Calculated properties

RPBE run on As dangling bond with one As, one Ga and one In back-bond near the Al2O3/As-terminated In0.5Ga0.5As(001) interface, 1.4 Å into the In0.5Ga0.5As from interface 2, the lower As-terminated (001) face of In0.5Ga0.5As against Al2O3, total charge 0, reaction: As-H + H2O → As-OH + H2 (remark: one path at one site in one model; an end point may not be fully relaxed; may include a change elsewhere in the stack; the path dips below its start; not checked against measurements) finished: reaction energy, ΔE = 0.91 eV